crystal, symmetry, case, functional, remark, result, lab value
C10H8BCl2N2, "P-1, No. 2", under 4 GPa, HLE17, -, calculated band gap 0.2 eV, -
CsNaO8BrCl, "R3m, No. 160", -, GGA-PBEsol, -, median energy of the optical transitions 10.32 eV, -
Rb2I3BrF2, "I4mm, No. 107", -, r²SCAN+D3(BJ), doubtful: it includes the strain energy of another functional's geometry, formation energy -1.6 eV per atom, -
PtLi7, "Fm-3m, No. 225", +2% equibiaxial strain in (001), GGA-PBEsol, -, volume 15 Å³ per atom, -
monoclinic Bi2O3, -, uniaxially strained by -2% along [100], GW (G0W0 from HSE06), -, calculated smallest direct gap 3.839 eV, "unstrained Bi2O3 (β, tetragonal, P-421c): band gap 2.58 eV"
Ta3MoC4, "I4/mmm, No. 139", -, GGA-PBEsol, -, elastic constant C33 766.6 GPa; elastic constant C44 166.3 GPa; Poisson's ratio (Hill average) 0.242; longitudinal speed of sound in a polycrystal 6.926 km/s; transverse speed of sound in a polycrystal 4.042 km/s; elastic Debye temperature 604.7 K, -
Ir7Cd, Fm-3m, on the lattice of Ir7Ga, SevenNet-0 (machine-learned potential), -, longitudinal speed of sound in a polycrystal 4.545 km/s; transverse speed of sound in a polycrystal 1.876 km/s; elastic Debye temperature 258.6 K, -
La2MnCo3P4, P-4m2, -, GGA-PBEsol, -, density of states within about 0.2 eV of the Fermi level 0.564 states/eV per atom; shear modulus (Hill average) 93.51 GPa; Young's modulus (Hill average) 234.5 GPa; elastic constant C11 293.9 GPa; elastic constant C12 98.65 GPa; elastic constant C13 106.4 GPa, -
BaReF6, "R-3m, No. 166", -, TM, -, formation energy -2.9 eV per atom, -
Zn4S2SeTe, "P4/mmm, No. 123", -, HLE17, -, density of states within about 0.2 eV of the Fermi level 0.098 states/eV per atom, -
CaPbSn2Te4, "Imma, No. 74", Imma atomic arrangement with 46% mixed pairs, GGA-PBEsol, -, volume 32 Å³ per atom, -
TiInF6, "R-3m, No. 166", -, optPBE-vdW, -, volume 13 Å³ per atom, -
TiMoS3Se, "R3m, No. 160", -, BEEF-vdW, -, volume 21 Å³ per atom, -
PbSrCrSnO6, F-43m, -, SCAN, "doubtful: the average over energy may be far from the value at the Fermi level itself, and can even change the other way", density of states within about 0.2 eV of the Fermi level 0.408 states/eV per atom, -
Sn5S4Se6, "C2/m, No. 12", -, r²SCAN+D3(BJ), -, hole mass (harmonic mean over directions) 0.474 m_e, -
CuO, "R3m, No. 160", +2.4% equibiaxial strain in (0001), GGA-PBEsol, -, calculated band gap 0.0 eV, -
Ir2Ni, "P-3m1, No. 164", +0.75% equibiaxial strain in (11-20), HSE12s, -, calculated band gap 0.0 eV, -
TiSHCl, "R3m, No. 160", -0.8% equibiaxial strain in (0001), B1WC, -, calculated smallest direct gap 2.510 eV, -
C8H7NO2, "P21, No. 4", under 0.5 GPa, rVV10, -, calculated smallest direct gap 2.531 eV, -
AuAgCl6, "P312, No. 149", -, PET-MAD-S 1.6 (machine-learned potential), -, volume 24 Å³ per atom, -
Cs2LiCoC6N6, "Fm-3m, No. 225", -, DD-r²SCANH, -, calculated band gap 9.3 eV, -
BaOCl, C2/m, -, sX-LDA, -, calculated smallest direct gap 3.488 eV, -
ZnPo, P63mc, +2% biaxial strain in the (0001) plane, r²SCAN0, -, calculated band gap 1.3 eV, -
Be2BO3H, "R-3c, No. 167", +3% equibiaxial strain in (0001), GGA-PBEsol, -, volume 10 Å³ per atom, -
Sn4AtI7, "Cm, No. 8", -, HSE12, -, calculated smallest direct gap 2.419 eV; hole mass (harmonic mean over directions) 0.754 m_e, -
Fe2Al3Si, "Fd-3m, No. 227", -, r²SCAN, -, volume 13 Å³ per atom, -
Ga8NAs4Sb3, R3m, -, GGA-PBEsol, -, density of states within about 0.4 eV of the Fermi level 0.096 states/eV per atom, -
UPb, "Pm-3m, No. 221", -, HSE03, -, calculated band gap 0.0 eV, -
LaAlSe2, "Cm, No. 8", -, HSE, -, calculated smallest direct gap 1.059 eV; median energy of the optical transitions 4.010 eV, -
O1-NiO2, "P-3m1, No. 164", -, LDA, doubtful: it relaxed to a cell whose proportions differ from the given one's by over 8%, electron effective mass 0.64 electron masses, -
InCuAl2O4, "P-6m2, No. 187", uniaxially strained by -2.25% along [11-20], r²SCAN, -, lowest optical phonon at the zone centre (negative if imaginary) 60.92 cm⁻¹, -
CaMnRhP2, "I-4m2, No. 119", -, GGA-PBEsol, -, density of states within about 0.2 eV of the Fermi level 0.430 states/eV per atom, -